DFT results

- Ge3O14TiY4 (space group No. 166), neutral O vacancy (V_O): r2SCAN change of the net moment by a vacancy 0.00 μB
- ordered inverse spinel magnesium orthostannate (space group No. 91), neutral O vacancy (V_O): r2SCAN change of the net moment by a vacancy 0.00 μB
- Ga5As3Te3 (space group P31m), neutral Ga vacancy: r2SCAN change of the net moment by a vacancy 0.00 μB
- GaLaTe2 (space group No. 11), neutral Te vacancy (V_Te): r2SCAN change of the net moment by a vacancy 0.00 μB
- CeSe3Tb (space group No. 161), neutral Tb vacancy (V_Tb): r2SCAN (remark: 4f moments left out) change of the net moment by a vacancy 0.18 μB
- AsBO5Pb (space group No. 144), neutral O vacancy (V_O): r2SCAN change of the net moment by a vacancy 0.00 μB
- AgSeY (space group No. 62), neutral Ag vacancy (V_Ag): r2SCAN+rVV10 change of the net moment by a vacancy 0.00 μB
- Cs2AgTaTeS3 (space group Cc), neutral Ag vacancy: r2SCAN+rVV10 change of the net moment by a vacancy 1 μB